Formula  Space group  System  Functional  Remark  Result  experiment
CuPt₂ScO₆  P4₂/nnm, tetragonal  -  DFT (r2SCAN)  -  magnetization M 0.00 μB per atom  -
ZrTiGe₂N₅  C2/m, monoclinic  -  DFT (r2SCAN)  -  ΔHf -0.91 eV atom⁻¹  -
Nb₄Mn₄Fe₉Os₃Ge₄  R3, rhombohedral  (123̄2) face  r2SCAN+rVV10  -  γ_surf 2.61 J/m²  -
NaReSiO₆  P1̄, triclinic  -  r2SCAN+rVV10  -  atomic volume 14.4 Å³ per atom  -
Ni2Sc2Te5  R-3m  -  r2SCAN+rVV10  -  ΔHf -0.84 eV atom⁻¹  -
LaBiSnS₅  Pmc2₁, orthorhombic  -  r2SCAN+rVV10  -  magnetization M 0.00 μB per atom  -
Zn₂GaSbN₄  Pmn2₁, orthorhombic  -  r2SCAN+rVV10  -  calculated bandgap 0.88 eV  -
Ca₂RhO₅  Pna2₁, orthorhombic  (010) face  DFT (r2SCAN)  -  γ_surf 0.74 J/m²  -
AgCo₂O₄  C2/m, monoclinic  -  r2SCAN+U  -  calculated bandgap 0.97 eV  -
Lu₂Ni₉Al  Cmmm, orthorhombic  -  DFT (r2SCAN)  -  atomic volume 13.2 Å³ per atom  -
orthorhombic SrRuO₃  -  (210) face  DFT (r2SCAN)  -  work function 4.21 eV  SrRuO3 (perovskite, Pnma): work function 5.2 eV
InNb₃O₆  P2₁, monoclinic  -  DFT (r2SCAN)  -  atomic volume 13.6 Å³ per atom  -
MgGaAt5  P-1  -  r2SCAN+rVV10  -  magnetization M 0.00 μB per atom  -
Li₂Sc₃AsS₄  R3̄m, rhombohedral  -  hybrid DFT (HSE06)  -  calculated bandgap 0.70 eV  -
Y₄Mn₃Ga₅  R3̄m, rhombohedral  -  a learned potential, on a structure that the potential relaxed and DFT didn't  -  V_MLIP (MLIP-relaxed geometry, not DFT-relaxed) 19.38 Å³ per atom; E_f (MLIP energy and geometry, not DFT-relaxed) -0.423 eV atom⁻¹; MLIP energy above competing phases (MLIP-relaxed structure, no DFT relaxation) 122 meV/atom  -
SiB₂₀P₂₀  I4̄m2, tetragonal  -  DFT (r2SCAN)  -  magnetization M 0.00 μB per atom  -
Ca₄Y₂Mn₃Al₉  P3̄m1, trigonal  -  PBEsol+DMFT at 600 K with a fixed double counting, paramagnetic  -  Eg (DMFT, paramagnetic) 0.0 eV; largest instantaneous local magnetic moment along one axis from DMFT 3.47 μ_B; maximum single-axis long-lived local moment of the paramagnetic phase from DMFT 3.29 μ_B  -
Al₂O₂(CO₃)  Pca2₁, orthorhombic  -  HSE06+D3  -  calculated minimum direct band gap 7.74 eV; mass per unit volume 2.98 g cm⁻³  -
SrRu₂S₅  Pca2₁, orthorhombic  -  DFT (r2SCAN)  -  mass per unit volume 5.12 g cm⁻³; decomposition energy (negative if stable) 159 meV/atom; cohesive energy 4.63 eV atom⁻¹  -
Ta3Si  I-4  -  DFT (r2SCAN)  -  ΔHf -0.46 eV atom⁻¹  Ta3Si (P42/n): formation enthalpy -154 kJ/mol (298 K)
Zn₂ScNbN₄  Pm, monoclinic  (111̄) face  DFT (r2SCAN)  -  γ_surf 1.28 J/m²  -
GeSiH₂  P2₁3, cubic  (211) face  DFT (r2SCAN)  may be polar  γ_surf 0.73 J/m²  -
BaZn₃O₄  I4/mcm, tetragonal  -  DFT (r2SCAN)  -  ΔHf -1.70 eV atom⁻¹  -
Sr₂CaH₆  P6̄2m, hexagonal  -  DFT (r2SCAN)  -  ΔHf -0.65 eV atom⁻¹  -
Fe3CoN  P4/mmm  -  DFT (r2SCAN)  -  modulus of elasticity in shear 34 GPa; Young's modulus 98 GPa  -
Mo₃B₂C  Cmmm, orthorhombic  -  DFT (r2SCAN)  -  mass per unit volume 8.52 g cm⁻³; decomposition energy (negative if stable) 58 meV/atom; cohesive energy 6.49 eV atom⁻¹; total DOS at the Fermi energy 0.43 per eV per atom  -
Sn3GeTe4  R3m  -  r2SCAN+rVV10  -  calculated minimum direct band gap 0.32 eV  -
Y4Fe6NiSi9  C2  -  DFT (r2SCAN)  -  mass per unit volume 5.42 g cm⁻³; decomposition energy (negative if stable) 51 meV/atom; cohesive energy 5.13 eV atom⁻¹; total DOS at the Fermi energy 0.48 per eV per atom  -
Hf₃Te₅  C2/m, monoclinic  -  r2SCAN+rVV10  -  magnetization M 0.00 μB per atom  -
LaFe₄Al₈  P1, triclinic  -  DFT (r2SCAN)  -  K0 104 GPa  -
(H3O)Fe2O(AsF6)4F  Pm  -  r2SCAN+U+rVV10  -  ΔHf -2.16 eV atom⁻¹  -
ZnGaPO  P3  -  r2SCAN+rVV10  -  ΔHf -0.98 eV atom⁻¹  -